Computed values

Y4Ir7Pb6 [Im-3m] (on the lattice of Y4Ir7Ge6) was studied in DFT (PBEsol), where its Poisson's ratio (Hill average) equals 0.318, its longitudinal speed of sound in a polycrystal equals 5.375 km/s, its transverse speed of sound in a polycrystal equals 2.778 km/s and its elastic Debye temperature equals 361.2 K. Within r2SCAN meta-GGA, Ga6BAs7 [R3m] (cell parameters taken from Al6BAs7) is found to have a theoretical smallest direct gap of 0.158 eV. CdZn4Te5 [R-3m] was studied in PET-OMAD-S (machine-learned potential) (remark: without LO-TO splitting), where its top optical phonon equals 140 cm⁻¹. Tl2MnSnTe4 [I-42m] (+2% biaxial strain parallel to (001), zero out-of-plane strain) was studied in r2SCAN meta-GGA, where its mean distance to the nearest neighbour equals 2.982 Å, its shortest distance from Mn to its first shell of neighbours equals 2.790 Å and its longest distance from Mn to its first shell of neighbours equals 2.790 Å.